DFT results

We ran PBEsol on the band of the antisymmetric C-H stretch of CH3 bonded to O (6 modes per cell) at the reacting site before the step O-H* + O-Hf(OMe)3* → (O)2Hf(OMe)2* + MeOH (earlier: Hf(OMe)4 monomer binds at O-H and loses OMe as MeOH) on amorphous SiO2 with 4.1 OH per nm² (1.5 nm² cell) (remark: one small patch, and a learned potential made the glass) and found that its mean length of the stretching bonds is 1.106 Å.
We ran optB86b-vdW on r2SCAN geometries on Y on Ti's site in TiAl3 [I4/mmm] (remark: not checked against measurements) and found that its solution energy (against bulk Y and bulk Ti) is 0.94 eV.